First-principles data

SevenNet-l3i5 (machine-learned potential) run on tetragonal YRu₄P₂ [P4₂/mnm], Fe incorporated on the Ru sublattice, substitution level 1/16 finished: substitution energy E_sub = 0.10 eV
PET-OMat-S (machine-learned potential) run on TaIrCo4 [F-43m], Zn substituting for Co, 1 in 16 finished: substitution energy E_sub = 0.07 eV
PET-OMat-S (machine-learned potential) run on tetragonal FePt₃ [P4/mmm], vanadium incorporated on the Fe sublattice, substitution level 1/8 finished: substitution energy E_sub = -1.04 eV
SevenNet-0 (machine-learned potential) run on tetragonal Na₅BrI₄ [I4/mmm], Se incorporated on the I sublattice (site 2 of 2), substitution level 1/12 finished: substitution energy E_sub = 1.71 eV
BLYP run on CdCo2F6 [P-31m], Ga substituting for Co, 1 in 6 (remark: doubtful: it includes the strain energy of another functional's geometry) finished: substitution energy E_sub = -1.02 eV
DFT-r2SCAN run on tetragonal CuZn₂GaTe₄ [I-42m], Se incorporated on the Te sublattice, substitution level 1/20 finished: substitution energy E_sub = -0.38 eV
PET-OMat-S (machine-learned potential) run on tetragonal RhPt₃Zn₄ [P4/mmm], Ga incorporated on the Zn sublattice, substitution level 1/16 finished: substitution energy E_sub = -0.34 eV
DFT-PBEsol run on monoclinic ScZr₄In [C2/m], Nb incorporated on the Sc sublattice, substitution level 1/6 finished: substitution energy E_sub = 0.60 eV